First-principles data

crystal	symmetry	case	observed	method	remark	result
ZnO	F-43m	-	band gap = 3.27 eV (zinc blende)	HSE06	-	calculated direct gap Eg^dir 2.41 eV
triclinic F1 S7 Se8 Si7 W1	P1	(110) slab	-	r²SCAN+rVV10	may be polar	γ_surf 0.5 J m-2